| Compound | Symmetry | Theory | Average volume per atom [A^3/atom] |
|---|---|---|---|
| Sc5Co intermetallic | P-1 | r2SCAN | 21.6 |